With harmonic transition-state theory on optB88-vdW//rev-vdW-DF2, we obtain for formation of cyclo[CCCH2CHCHCHCHCH]* and H* from cyclo[CCHCH2CHCHCHCHCH]* on the Rh(100) facet (remark: the same calculation in rev-vdW-DF2 missed its lab check on barriers) a log10 of the forward rate constant in s⁻¹ at 200 °C of 8.6, a log10 of the forward rate constant in s⁻¹ at 300 °C of 9.4, a log10 of the forward rate constant in s⁻¹ at 400 °C of 10.0 and a base-10 logarithm of the per-site reverse rate constant in s⁻¹ at 300 °C and unit coverages of 7.3.

Calculations on bond cleavage in NH3* yielding NH2* and H* on the (211) facet of Ir after preadsorption of 1.6 C5H4Et per nm² (1.82 nm² of surface per periodic cell) with harmonic transition-state theory on optB88-vdW//rev-vdW-DF2 (remark: the same calculation in rev-vdW-DF2 missed its lab check on clean surfaces' barriers) yield a log10 of the forward rate constant in s⁻¹ at 200 °C of 5.3, a log10 of the forward rate constant in s⁻¹ at 300 °C of 6.7, a log10 of the forward rate constant in s⁻¹ at 400 °C of 7.6 and a base-10 logarithm of the per-site reverse rate constant in s⁻¹ at 300 °C and unit coverages of 0.1.

Calculations on N2O* → NO* + N* on acac-precovered Ru(0001) (2.5 acac/nm²) (1.59 nm² cell, acac: acetylacetonate) with harmonic transition-state theory on r²SCAN+rVV10//rev-vdW-DF2 (remark: the same calculation in rev-vdW-DF2 missed its lab check on clean surfaces' barriers) yield a log10 of the forward rate constant in s⁻¹ at 200 °C of 9.1, a log10 of the forward rate constant in s⁻¹ at 300 °C of 9.7, a log10 of the forward rate constant in s⁻¹ at 400 °C of 10.2, a base-10 logarithm of the per-site reverse rate constant in s⁻¹ at 300 °C and unit coverages of -4.7 and a base-10 logarithm of the reaction probability per incident gas molecule at 300 °C, if not blocked by the layer of 0.0.

With harmonic transition-state theory on rev-vdW-DF2, we obtain for the ALD surface step MoI4* + Zn* → MoI3* + ZnI* on Mo(110) with 14.3 nm⁻² of preadsorbed Zn (1.12 nm² of surface per periodic cell) (remark: this method missed its lab check on clean surfaces' barriers; the path's real top is probably higher; only an estimate, as no saddle converged; may be too fast, as any rise to the separated fragments isn't counted) a lg(k_f/s⁻¹) at 200 °C, site-normalised, unit coverages of 8.7, a lg(k_f/s⁻¹) at 300 °C, site-normalised, unit coverages of 9.4 and a lg(k_f/s⁻¹) at 400 °C, site-normalised, unit coverages of 9.8.

With harmonic transition-state theory on RPBE//rev-vdW-DF2, we obtain for AlH(CH3)2Cl* + Cu* → Al(CH3)2Cl* + CuH* on θ-CuAl2(101) with mixed Al/Cu termination (remark: a bond is so stretched that an adsorbate may be little more than its pieces; the saddle has no imaginary mode on a rigid slab) a lg(k_f/s⁻¹) at 200 °C, site-normalised, unit coverages of 8.6, a lg(k_f/s⁻¹) at 300 °C, site-normalised, unit coverages of 9.3 and a lg(k_f/s⁻¹) at 400 °C, site-normalised, unit coverages of 9.8.

Calculations on CH2C(C)C(C)CH2_ad → 2 CH2CC_ad on Al/Ru-terminated RuAl(110) with harmonic transition-state theory on rev-vdW-DF2 (remark: this method missed its lab check on barriers) yield a log10 of the forward rate constant in s⁻¹ at 200 °C of 3.6, a log10 of the forward rate constant in s⁻¹ at 300 °C of 5.5, a log10 of the forward rate constant in s⁻¹ at 400 °C of 6.8 and a base-10 logarithm of the per-site reverse rate constant in s⁻¹ at 300 °C and unit coverages of 8.2.